Computed values

When KVOF3 in C2/m is calculated with r2SCAN+U, the largest sphere-integrated spin magnetic moment is 0.73 Bohr magnetons, the mean spin splitting ⟨ΔE_s⟩ of the filled bands (topmost 1 eV) is 0.002 eV, the splitting between spin-up and spin-down bands averaged over the bottom 1 eV of empty states is 0.005 eV and the ΔE (lowest non-altermagnetic order minus lowest altermagnetic order) is 0.0 meV per magnetic atom.
When TlCe2CuS4 in Cmcm is calculated with r2SCAN, the largest sphere-integrated spin magnetic moment is 1.00 Bohr magnetons and the ΔE (lowest non-altermagnetic order minus lowest altermagnetic order) is -0.5 meV per magnetic atom.